Computed values

According to r2SCAN+rVV10, Th5SiBi3 in P6_3/mcm (element: Bi) has a Bi EFG Vzz of 10.76 10²¹ V/m², a bismuth quadrupole asymmetry parameter of 0.43, a ²⁰⁹Bi quadrupole coupling constant of 109.8 MHz and a highest pure quadrupole resonance frequency of bismuth-209 of 18.0 MHz.
At the r2SCAN+D4 with spin-orbit coupling level, BiCl (bismuth chloride) in C2/m (element: Bi) shows a Bi EFG Vzz of -151.28 10²¹ V/m², a bismuth quadrupole asymmetry parameter of 0.01, a ²⁰⁹Bi quadrupole coupling constant of 1543.7 MHz and a highest pure quadrupole resonance frequency of bismuth-209 of 257.3 MHz.